Simulation summary

Fe on Ga's site next to Mg on Ga's site in wurtzite GaN (P63mc) (charge 0, spin 2, about Cs symmetry, nucleus: Ga with 4 N at 1.94 to 1.97 Å, 3.2 Å from the atom with the most spin, mean of 2 alike) was studied in HSE06 (remark: the isotropic part lacks core polarization), where its isotropic hyperfine parameter a(⁶⁹Ga) equals 11.1 MHz and its Ga-69 dipolar hyperfine constant A_dip (A∥ = A_iso + 2A_dip) equals 1.21 MHz.

One H2O molecule in GeSe in the amorphous state (transition state with closest guest–host pair H···Se at 2.00 Å, in one cell's bottleneck centred 2.07 Å from the nearest atom of the glass without the guest) was studied in r2SCAN+rVV10 (remark: a learned potential made the glass; bonds of the glass change; what the saddle joins is unconfirmed; the barrier is only a lower bound for its path; a lower path may be missing), where its guest harm. vib. freq. (highest, glass fixed) equals 3410 1/cm, its 2nd highest harmonic frequency of the guest (host atoms fixed) equals 2860 1/cm, its 3rd highest harmonic eigenfrequency of the guest with the glass immobilised equals 1480 1/cm, its 4th highest harmonic normal-mode frequency of the gas species with the glass network fixed equals 770 1/cm, its 5th highest harmonic normal-mode frequency of the gas species with the glass network fixed equals 560 1/cm and its 6th highest harmonic normal-mode frequency of the gas species with the glass network fixed equals 410 1/cm.